Calculated properties

antifluorite Na2Te, (111) facet, 8.4 Å thin film by HSE06@PBE => VBM depth below vacuum 4.65 eV
Tl2O (R-3m) by DFT-r2SCAN => calculated energy gap 0.82 eV
Al3P2As (#156) by PBE+D3 (remark: doubtful: it includes the strain energy of another functional's geometry) => E_form -0.59 eV per atom
3C-SiC (F-43m), (110) surface, 4.7 Å film, hydrogen-capped by PET-MAD-S 1.6+D3(BJ) (machine-learned potential) => excess energy per unit surface area vs. the bulk and free H2 molecules 0.262 J/m2